Computed values

BOC(CH₃)(CHC(CH₃)(O))(a) fragmentation to acac(a) + B(a) on (100)-oriented rhodium, acac: acetylacetonate / optB88-vdW//rev-vdW-DF2 (remark: not checked against measurements) / energy of reaction with all species adsorbed separately: 0.25 eV
reaction Ir(C2H4)2(Cp)* → Ir(C2H4)2* + (Cp)* on Ir(100) / RPBE//rev-vdW-DF2 (remark: this method puts whole depositions too far uphill; a bond is so stretched that an adsorbate may be little more than its pieces) / energy of reaction with all species adsorbed separately: -3.40 eV